First-principles data

| crystal | symmetry | system | functional | result |
|---|---|---|---|---|
| La3Y2LuO9 (lanthanum yttrium lutetium oxide) | #156 | - | HSE06 | length of lattice vector a 6.105 Å; cell length c 9.428 Å |
| Ge8SiC | #44 | point defect As_Si, 1 in 5 | r²SCAN | length of lattice vector a 3.853 Å; unit-cell edge length b 3.852 Å; cell length c 27.32 Å; doped-site bond distance d_avg, averaged over the 4 nearest neighbours 2.468 Å; ΔV_atom/V_atom 0.709 % |
| MoPt5Cu4 intermetallic | #123 | point defect Pd_Pt (site 2 of 3), 20% Pd | r²SCAN | length of lattice vector a 2.762 Å; cell length c 18.05 Å; doped-site bond distance d_avg, averaged over the 12 nearest neighbours 2.721 Å; ΔV_atom/V_atom -0.223 % |
| TiCo2Al2 intermetallic | #160 | - | PBEsol | length of lattice vector a 2.739 Å; cell length c 30.03 Å; volumetric mass density 5.608 g/cm³; average nearest-neighbour interatomic distance 2.468 Å; smallest interatomic separation 2.456 Å |